Calculated properties

| compound | space group | case | method | remark | frequency below which phonons contribute 50% of κL [THz] | mean free path below which phonons carry 50% of the heat [nm] |
|---|---|---|---|---|---|---|
| zincite (zinc monoxide) | - | oxygen vacancies, neutral defects, 1 × 10²⁰ cm⁻³, 300 K, RTA | PBEsol (partly with r2SCAN force constants) + T-matrix and Boltzmann transport | the same calculation in r2SCAN missed its lab check; a lower structure may have been missed; this charge state may not be the stable one | 1.7 | 150 |
| α-gallium mononitride | - | substitutional Er impurity at the Ga site, neutral defects, 1 × 10²⁰ cm⁻³, 300 K, RTA | HSE06 (partly with r2SCAN force constants) + T-matrix and Boltzmann transport | the same calculation in r2SCAN missed its lab check; from a small supercell, whose images affect the defect strongly | 2.5 | 140 |
| cubic diindium trioxide | - | indium vacancies, In(S6) site, q = -3, without phonon-carrier scattering, n_def = 1e20 cm⁻³, T = 300 K, RTA | r2SCAN + T-matrix and Boltzmann transport | this method missed its lab check on dopants that give free carriers; the defect's scattering is probably a little low; a lower structure may have been missed; this charge state may not be the stable one | 1.2 | 140 |
| 4H-carborundum | - | substitutional Sb impurity at the C site, 4H polytype, hexagonal (h) C site, neutral, 1 unpaired electron, 1e20 defects/cm³, 300 K, relaxation-time approximation | r2SCAN + T-matrix and Boltzmann transport | this method missed its lab check; leaves out scattering by the defect's spin or reorientation | 2.6 | 790 |
| C | Fd-3m | La on C's site, charge +1, no free-carrier scattering, 1e20 defects/cm³, 300 K, relaxation-time approximation | PBEsol (partly with r2SCAN force constants) + T-matrix and Boltzmann transport | the same calculation in r2SCAN missed its lab check on dopants that give free carriers; from a small supercell, whose images affect the defect strongly | 12 | 110 |
| diamond cubic elemental silicon | Fd-3m | Be on a lattice site, defect charge -2, conc. 1E20 cm-3, temp. 300 K, relaxation-time approx., w/o free-carrier scattering | r2SCAN + T-matrix and Boltzmann transport | this method missed its lab check on dopants that give free carriers | 2.4 | 630 |
| α-aluminum(III) oxide | R-3c | substitutional C impurity at the Al site, q = +1, C relaxed off-site, no electron–phonon scattering, defect density 1e20 cm⁻³, T = 300 K, relaxation time approximation | HSE06 (partly with r2SCAN force constants) + T-matrix and Boltzmann transport | the same calculation in r2SCAN missed its lab check on dopants that give free carriers; the defect's scattering is probably a little low | 3.9 | 65 |
| zinc-blende aluminum monophosphide | - | substitutional C impurity at the P site, defect charge -1, conc. 1E20 cm-3, temp. 300 K, relaxation-time approx., w/o free-carrier scattering | PBEsol (partly with r2SCAN force constants) + T-matrix and Boltzmann transport | the same calculation in r2SCAN missed its lab check on dopants that give free carriers; the defect's scattering is probably a little low | 2.2 | 400 |